Computed values

Ni2Ga3 (P-3m1) by r²SCAN -> number of electrons in occupied 3d states per Ni atom 8.9, centre of gravity of the occupied Ni 3d states with respect to the Fermi energy -2.28 eV, number of electrons in occupied 4s states per Ga atom 1.1, centre of gravity of the occupied Ga 4s states with respect to the Fermi energy -7.20 eV, number of electrons in occupied 4p states per Ga atom 2.2, centre of gravity of the occupied Ga 4p states with respect to the Fermi energy -4.20 eV